Q: What does r2SCAN give for an O atom (bonded to 2 Ga and 1 Zn; 3.70 Å from the defect) at interstitial H (charge -1; as a hydroxyl; nearest metals Ga at 2.4 Å, Zn at 2.6 Å, In at 2.6 Å, Ga at 3.0 Å and Ga at 3.1 Å) in low-density amorphous structure of InGaZnO<sub>4</sub> at 4.75 grams per cubic centimetre (remark: such values missed their lab check; a learned potential made the glass; metals trap two of the electrons, and in HSE06 such forms are almost never as stable as charge +1; includes a lasting rearrangement of the glass)?
A: The oxygen-17 quadrupolar coupling C_Q is -5.31 MHz and the η<sub>Q</sub> is 0.68.

Q: What does LAK on r2SCAN geometries give for an O atom (bonded to 2 In and 1 Ga; 3.91 Å from the defect) at an O vacancy holding two H (charge 0; as two H on metals; the missing O was bonded to 1 In and 2 Ga; nearest metals Ga at 1.9 Å, Ga at 2.0 Å, In at 2.2 Å, In at 3.2 Å and Ga at 3.2 Å) in amorphous In-Ga oxide (In:Ga = 1:1) (remark: such values missed their lab check; a learned potential made the glass)?
A: The oxygen-17 quadrupolar coupling C_Q is 4.78 MHz.

Task: estimate the r2SCAN result for an O atom (bonded to 2 In and 2 Zn; 3.45 Å from the defect) at an O vacancy (charge 0; the missing O was bonded to 1 In, 1 Ga and 2 Zn; nearest metals Ga at 1.7 Å, Zn at 1.8 Å, Zn at 1.9 Å, In at 2.6 Å and Ga at 3.3 Å) in amorphous multicomponent oxide with In, Ga and Zn cations in a mole ratio of 3:1:2 (remark: such values missed their lab check; a learned potential made the glass).
Answer: oxygen-17 quadrupolar coupling C_Q 1.47 MHz and η<sub>Q</sub> 0.53

Task: estimate the r2SCAN result for an O atom (bonded to 2 In and 1 Ga; 2.80 Å from the defect) at interstitial H (charge -1; as a hydroxyl; nearest metals Ga at 2.3 Å, In at 2.7 Å, Ga at 2.9 Å, In at 2.9 Å and Ga at 2.9 Å) in amorphous multicomponent oxide with In, Ga and Zn cations in a mole ratio of 2:2:1 (remark: such values missed their lab check; a learned potential made the glass; metals trap two of the electrons, and in HSE06 such forms are almost never as stable as charge +1).
Answer: oxygen-17 quadrupolar coupling C_Q 5.37 MHz and η<sub>Q</sub> 0.61

Q: What does r2SCAN with semicore states give for an O atom (bonded to 1 In and 2 Zn at 1.92 to 2.05 Å) in amorphous In-Zn oxide (In:Zn = 1:1) (defect-free, quenched sample 2) (remark: such values missed their lab check; a learned potential made the glass)?
A: The oxygen-17 quadrupolar coupling C_Q is 5.75 MHz.